DFT results

We ran DFT (r2SCAN) on neutral interstitial Sr in CoSrSeO₆ [P312, trigonal] (27-atom cell) (remark: doubtful: the run may have ended in a false, metastable or unconverged electronic or spin state) and found that its density of states within about 0.4 eV of the Fermi energy is 0.249 states/eV per atom, its near-EF spin polarization is -6.31 % and its total magnetic moment per cell is 8.967 Bohr magnetons.

When a Ni substitutional on Ru (site 3 of 3) in Co₂Ru₅ [R3̄m, rhombohedral] (5% Ni) is calculated with rMS-RPBEl, the density of states within about 0.4 eV of the Fermi energy is 1.053 states/eV per atom, the near-EF spin polarization is -15.25 %, the total magnetic moment per cell is 14.89 Bohr magnetons and the largest atomic spin magnetic moment is 1.817 Bohr magnetons.

We ran r2SCAN+D3(BJ)+SOC on Cs₅HBr₄ [I4/mmm, tetragonal] and found that its computed direct band gap is 3.386 eV.

When a (1 1 0)-oriented surface of AuPdZr₄ [P4/mmm, tetragonal] (9.3 Å film) is calculated with r2SCAN+D3(BJ)-ATM (remark: doubtful: it includes the strain energy of another functional's geometry), the surface energy γ is 2.03 J m⁻².

When a Mn substitutional on Si (next to 2 Si and 6 Zr) in C49 ZrSi₂ (1 in 36) is calculated with hybrid DFT (HSE06), the density of states within about 0.4 eV of the Fermi energy is 0.180 states/eV per atom, the near-EF spin polarization is -0.30 %, the total magnetic moment per cell is 4.647 Bohr magnetons and the largest atomic spin magnetic moment is 4.178 Bohr magnetons.

We ran DFT (PBEsol) on a slab cut parallel to the (001) plane of ReTe₂ (about 13 Å thick) and found that its density of states within about 0.2 eV of the Fermi energy is 0.603 states/eV per atom.

When a neutral Ni-on-Mg antisite in Ni₄MgP₂ [P4₂/mnm, tetragonal] (28-atom cell) is calculated with hybrid DFT (HSE06), the density of states within about 0.4 eV of the Fermi energy is 0.379 states/eV per atom.

When Sr2PdCu3Sn4 [P-4m2] is calculated with DFT (r2SCAN), the cell length a is 4.596 Å and the c-axis lattice parameter is 10.64 Å.

We ran DFT (PBEsol) on Ga₄InP₂N₂Sb [Cm, monoclinic] and found that its average volume per atom is 18.4 Å³ per atom.

We ran DFT (r2SCAN) on As substituting for Ge (site 7 of 7) in Pt5Ni3Ge7Si [Pm] (1 in 21) and found that its cell length a is 8.211 Å, its b is 3.618 Å, its c-axis lattice parameter is 8.217 Å, its avg. dopant–NN distance (8 neighbors) is 2.632 Å and its atomic volume change ΔΩ/Ω0 is 0.252 %.

We ran DFT (r2SCAN) on a neutral Si vacancy (next to 2 Ge and 2 Si) in Si₄Ge₃Sn [Cmm2, orthorhombic] (32-atom cell, from the pure elements) and found that its ΔEf is 2.77 eV.

When the (101) surface of WAl [P4/nmm] (11.3 Å film) is calculated with PET-OMAD-S (machine-learned potential), the surface energy γ is 2.84 J m⁻².

When a neutral Zn-on-Ag antisite (14-fold site) in Zn₄Ag₃Rh [P4/mmm, tetragonal] (32-atom cell, from the pure elements) is calculated with hybrid DFT (HSE06) (remark: doubtful: it includes the strain energy of another functional's geometry), the ΔEf is 0.04 eV.

We ran DFT (PBEsol) on a (1 0 0)-oriented surface of GaMnB [Cmmm, orthorhombic] (8.4 Å film) and found that its density of states within about 0.2 eV of the Fermi energy is 0.355 states/eV per atom, its near-EF spin polarization is 18.43 % and its largest atomic spin magnetic moment is 2.340 Bohr magnetons.

When a neutral Al vacancy (next to 2 As and 2 P) in AlGa₃P₃As [Pmm2, orthorhombic] (32-atom cell) is calculated with DFT (PBEsol), the computed widest DOS gap near the Fermi level EF is 0.917 eV and the computed HOMO-LUMO gap is 0.000 eV.

When a neutral Br vacancy (next to 1 Cd and 2 Sn) in Cd2SnBr6 [C2/m] (36-atom cell) is calculated with DFT (r2SCAN), the computed widest DOS gap near the Fermi level EF is 1.319 eV and the computed HOMO-LUMO gap is 0.564 eV.

When Ni substituting for Pd in LaYPd2 [P4/mmm] (1 in 16) is calculated with DFT (r2SCAN), the substitution energy is 1.23 eV.

When a neutral S vacancy (site 6 of 7) in Zn₇MgS₇Te [P1, triclinic] (32-atom cell) is calculated with r2SCAN-L, the computed widest DOS gap near the Fermi level EF is 1.572 eV and the computed HOMO-LUMO gap is 1.572 eV.

We ran WC on a P substitutional on Se (site 3 of 3) in a sheet of Pt₃TeS₂Se₃ (1 in 9) (remark: doubtful) and found that its work function φ is 4.90 eV.

When Zn₃Cd₃S₄Se₂ [Cm, monoclinic] is calculated with DFT (r2SCAN), the computed band gap is 1.58 eV.

We ran DFT (r2SCAN) on Pd₅V₄ [I4/mmm, tetragonal] and found that its average volume per atom is 14.1 Å³ per atom.

When a C substitutional on N (3-fold site) in KH₈N₃ [C222₁, orthorhombic] (1 in 18) is calculated with DFT (r2SCAN), the cell length a is 6.840 Å, the b is 9.923 Å, the c-axis lattice parameter is 6.636 Å, the avg. dopant–NN distance (3 neighbors) is 1.084 Å and the atomic volume change ΔΩ/Ω0 is 1.402 %.

We ran PET-OMat-S (machine-learned potential) on a (0001)-oriented surface of AlZn₃Ag₃ [P6₃/m, hexagonal] (11.1 Å film) and found that its surface energy γ is 0.65 J m⁻².

When WTaHf₂Si₂ [Pmn2₁, orthorhombic] is calculated with BLYP (remark: doubtful: it includes the strain energy of another functional's geometry), the formation energy is -0.51 eV/atom.